Computed values

HSE06 gives the N–Si complex (N_O–Si_Zr) in baddeleyite (ZrO2) (charge +2, spin 1/2, on the O site with 3 Zr at a mean 2.09 Å, about C1 symmetry, nucleus: Zr with 7 O at 2.04 to 2.33 Å, 4.4 Å from the atom with the most spin) a quadrupole coupling eQVzz/h of ⁹¹Zr of -34.1 MHz, a field-gradient asymmetry η of 0.43, a net spin on the atom (in its Voronoi cell) of 0.003 electrons, a net s spin on the atom (in its PAW sphere) of 0.001 electrons and a net d spin on the atom (in its PAW sphere) of 0.002 electrons.